Within DFT (PBEsol), the SrO2(100) surface in Cmcm, #63 (7.7 Å thick film) is found to have a γ_surf of 0.41 J m-2.

Within PET-MAD-S 1.6 (machine-learned potential), the Pd6Zn2B(111) surface in Fm-3m, #225 (4.6 Å thick film) is found to have a γ_surf of 1.40 J m-2.

Sr4FePtO8 in Cmmm, #65 was studied in CHGNet 0.3.0 (machine-learned potential), where its cell volume per atom equals 14.2 A^3/atom.

Within DFT-LDA, P at the Se position (site 1 of 3) in Rb2Sb2SSe3 in P1, #1 (substitution level 1/12) is found to have a total magnetization of the cell of 1 μ_B and a maximum atom-resolved spin moment of 0.419 μ_B.

Within hybrid DFT (HSE06), Au at the Ru position (site 4 of 6) in MoRu6Co3 in P3m1, #156 (16.7% Au-doped) is found to have a density of electronic states g(E) within roughly 0.4 eV on either side of the Fermi level of 0.531 states/eV per atom, a spin polarization ratio near the Fermi energy of -18.98 %, a total magnetization of the cell of 7.995 μ_B and a maximum atom-resolved spin moment of 2.371 μ_B.

Y at the Sc position (12-fold site) in Sc6ZnTe2 in P-62m, #189 (substitution level 1/18) was studied in DFT (r2SCAN), where its density of electronic states g(E) within roughly 0.4 eV on either side of the Fermi level equals 1.037 states/eV per atom.

the Hf2Se(0001) surface in P6_3/mmc, #194 (12.2 Å thick film) was studied in DFT (r2SCAN), where its work function Φ equals 4.15 eV.

Within OFR2, Au2Cu in I4/mmm, #139 is found to have a density of electronic states g(E) within roughly 0.2 eV on either side of the Fermi level of 0.272 states/eV per atom and an average Fermi velocity of 10.49 10⁵ m/s.

Within hybrid DFT (HSE06), Si at the As position in Ta4AuC2As in P-6m2, #187 (substitution level 1/4) is found to have a ΔE_sub of 0.43 eV.

Within hybrid DFT (HSE06), Si at the Al position (site 1 of 2) in defect chalcopyrite HgAl2S4 (substitution level 1/10) is found to have a calculated largest eigenvalue gap in the neighborhood of the Fermi level of 2.715 eV and a calculated energy gap between occupied and unoccupied states of 0.000 eV.

The (10-10) surface of ScAg3Zn2 in P63/mmc (11.6 Å film) was studied in SevenNet-0 (machine-learned potential), where its γ_surf equals 1.04 J m-2.

the In6P5As(100) surface in C2, #5 (6.3 Å thick film) was studied in hybrid DFT (HSE06), where its mean distance to the closest neighbouring atom equals 2.539 Å, its film thickness (nucleus to nucleus) equals 4.616 Å and its minimum distance between any two atoms equals 2.516 Å.

Within DFT (PBEsol), a (001) film of Hf2Ta3 (about 9 Å thick ({433} on the underlying cubic axes), with Ti for the outermost Hf) is found to have a density of electronic states g(E) within roughly 0.2 eV on either side of the Fermi level of 1.328 states/eV per atom.

CsCl-type PdCu was studied in r2SCAN+D3(BJ) (remark: doubtful: the average over energy may be far from the value at the Fermi level itself, and can even change the other way), where its density of electronic states g(E) within roughly 0.4 eV on either side of the Fermi level equals 1.014 states/eV per atom.

Neutral Cu on the Au site in AuCu3Zn4 in P4/mmm, #123 (relative to the pure elements, supercell of 32 atoms) was studied in r2SCAN+SOC (remark: doubtful: it includes the strain energy of another functional's geometry), where its formation energy E_f equals 0.38 eV.

Within hybrid DFT (HSE06), Y2Ir3Rh in R-3m, #166 is found to have a calculated band gap of 0.00 eV.

Within LDA (VWN), VRu2Si in P42/mmc is found to have a magnetic moment of 0.00 μ_B/atom.

Within PET-MAD-S 1.6 (machine-learned potential), TaNbMo2 in P4/mmm, #123 (remark: without LO-TO splitting) is found to have a highest-frequency Γ mode without LO–TO splitting of 231 cm⁻¹.

the LaAuCuGa2(110) surface in P4/nmm, #129 (8.7 Å thick film) was studied in SOGGA (remark: doubtful), where its density of electronic states g(E) within roughly 0.2 eV on either side of the Fermi level equals 0.543 states/eV per atom.

Neutral H at an interstitial site in CaPdSeO6 in P312, #149 (27-atom supercell) was studied in hybrid DFT (HSE06), where its max. displacement of host atoms equals 0.304 Å.

Within r2SCAN+rVV10, Se at the O position (site 2 of 4) in Ga2GeO5 in Pnnm, #58 (substitution level 1/20) is found to have a calculated largest eigenvalue gap in the neighborhood of the Fermi level of 2.317 eV and a calculated energy gap between occupied and unoccupied states of 2.317 eV.

IrRhAl4 in C2/m was studied in r2SCAN+SOC, where its density of electronic states g(E) within roughly 0.2 eV on either side of the Fermi level equals 0.196 states/eV per atom.

Te at the Cl position in SrHOCl in P6_3mc, #186 (substitution level 1/8) was studied in MGGAC, where its calculated largest eigenvalue gap in the neighborhood of the Fermi level equals 4.201 eV and its calculated energy gap between occupied and unoccupied states equals 0.000 eV.

Vanadium at the Mo position (site 1 of 2) in LiAlMo2O8 in P-1, #2 (substitution level 1/8) was studied in r2SCAN0, where its calculated energy gap between occupied and unoccupied states equals 3.807 eV, its total magnetization of the cell equals 1 μ_B and its maximum atom-resolved spin moment equals 0.814 μ_B.